Simulation summary

1. ThHfCl₈ (I4̄m2), under biaxial strain of +1.5% in the (110) plane, other dimensions fixed: HSE06 computed lowest direct band-gap energy E_dir 4.684 eV
2. hexagonal iron germanide (P6/mmm), under biaxial strain of +3% in the (101̄0) plane, other dimensions fixed: MACE-MPA-0 (machine-learned potential) elastic strain energy 21.21 meV per atom, average in-plane normal stress (+ tensile, − compressive) 7.171 GPa
3. Pb2P2Te5 (P-3m1): r2SCAN+rVV10 ρ 7.066 g/cm³, mean nearest-neighbour (NN) spacing 2.951 Å, unit-cell parameter a 4.181 Å, unit cell dimension c 17.30 Å, ⟨dNN⟩ (Pb site, 6-fold coordination) 3.188 Å
4. SnZrSe₄ (C2/m): rVV10 atomic volume 26.8 Å^3/atom
5. CuLuGe (P6₃/mmc), in the LuCuSi lattice: PET-OMAD-S (machine-learned potential) (remark: without LO-TO splitting) highest-frequency Γ mode without LO–TO splitting 267 cm^-1
6. Al₃Ga₃TeSe₂S₃ (P31m): rVV10 conduction-band effective mass 0.17 mₑ
7. WNb₃O₈ (Pm3̄m), uniaxial strain ∥ [111]: +0.8%: PBEsol+DMFT largest long-lived d-shell local moment in the paramagnetic state 1.454 μ_B, maximum short-time (τ = 0) d-shell moment 1.897 μ_B, mass enhancement m*/m 3.406
8. Co₃Sc₂LuC₆ (C2): MACE-MPA-0 (machine-learned potential) formation enthalpy -0.39 eV atom⁻¹
9. Mg2RuGa3 (R-3m), -1% biaxial strain in the (0001) plane: HSE06 wavenumber of the lowest-lying optical phonon at the Brillouin zone centre (negative if imaginary) 58.36 cm^-1
10. MgBaC₂O₆ (R3̄): HSEsol wavenumber of the lowest-lying optical phonon at the Brillouin zone centre (negative if imaginary) 36.32 cm^-1
11. Ca₂BaSeO₆ (R3̄), under biaxial strain of +2% in the (0001) plane, other dimensions fixed: HSE06 wavenumber of the lowest-lying optical phonon at the Brillouin zone centre (negative if imaginary) 87.72 cm^-1
12. NbLaS₄ (C2/c): PBEsol B0 73 GPa
13. InGa3S2Se4 (Cm): HISS computed band gap 2.85 eV
14. AlYCd (P6₃/mmc): PBEsol atomic volume 22.1 Å^3/atom
15. ditungsten boride (W₂B) (I4/mcm), uniaxial strain ∥ [100]: +3%: PBEsol average DOS within approximately ±0.2 eV of the Fermi level 0.590 states/eV per atom, elastic strain energy 14.14 meV per atom, uniaxial stress (tension positive) 11.90 GPa
16. HfZrS4 (C2/c): r2SCAN+rVV10 formation enthalpy -1.88 eV atom⁻¹